Computed values

crystal, space group, case, theory, remark, ionization potential [eV], measured
RbCl2F, P4/mmm, "(110) slab, 16.8 Å thick film", r2SCAN, -, 6.5, -
silver monochloride, R3m, "(11-20) slab, 4.2 Å thick film", rev-vdW-DF2, -, 6.3, AgCl (Fm-3m): ionisation energy = 6 eV (photoemission threshold)
stannic sulfide, R-3m, "ultrathin sheet, 2 monolayers", LDA, -, 7.0, "SnS2 (P-3m1): ionisation energy = 6.44 eV (single crystal, 300 K, slight surface contamination, possible band bending, XPS)"
CdGa2GeO6, C2/c, "(001) surface, 10.5 Å film", PBEsol+D3(BJ), -, 6.9, -
LuTeH, P-6m2, "(11-20) slab, 3.9 Å thick film", PBEsol, -, 5.5, -
Mg2MnI6, P-31m, "sheet, 2 layers", r2SCAN, -, 6.2, -
Mn2As2O7, C2/m, "(110) surface, 5.2 Å film", r2SCAN, not the ground state, 6.4, -
perovskite cadmium metastannate, -, "(001) slab, 11.0 Å thick film", HSE03, -, 7.4, -
Hg2ZnS3, Cmc2_1, "(010) slab, 10.5 Å thick film", WC, -, 5.7, -
Li3UO4, I4/mmm, "(100) surface, 6.7 Å film", PBEsol+U+SOC, doubtful: the result may owe much to the strain of another method's geometry, 3.1, -
Rb2PdP2, Cmcm, "(100) surface, 6.5 Å film", HSE06, -, 1.8, -
Pb4SnSe4Te, Cm, "(010) slab, 8.7 Å thick film", LAK, -, 4.6, -
Cs2CaF4, I4/mmm, "(001) slab, 14.7 Å thick film", vdW-DF3-opt2, -, 6.2, -
Ga4NP3, P3m1, "(11-20) slab, 3.7 Å thick film", PBEsol, -, 5.8, -
BaBi2O4, R-3m, "ultrathin sheet, 1 layer thick", HSE06+D3, -, 5.0, -
Ga2SiSe, I-42d, "(110) slab, 8.0 Å thick film", PBEsol, -, 5.0, -
InAl3PAs3, R3m, "(11-20) slab, 10.1 Å thick film", r2SCAN, -, 5.6, -
BiSb5Se6Te3, Cm, "ultrathin sheet, 1 layer thick", rMS-RPBEl, -, 5.4, -
ZrSn2Se6, P-31m, "ultrathin sheet, 2 monolayers", SOGGA, -, 6.0, -
thallium nickelate, Pnma, "(001) slab, 10.4 Å thick film", HISS, -, 7.2, -
La3CuO6, P2/m, "(110) slab, 6.3 Å thick film", r2SCAN+D3(BJ)-ATM, -, 5.3, -
GaBNP, P3m1, "(11-20) slab, 7.9 Å thick film", HSE06, -, 5.7, -
Ag2TeS, Cmc2_1, "(100) slab, 4.4 Å thick film", PBEsol, -, 4.9, -
InGaTe3, P21/c, "(001) surface, 11.0 Å film", HSE06, -, 5.6, -